Simulation summary

| formula | space group | system | functional | molecular-field Néel point (fit to ordered spin states) [K] |
|---|---|---|---|---|
| Rb2HgNiCl6 | Fm-3m | transition: Néel | r2SCAN+rVV10 fit to orders, mean field | 127 |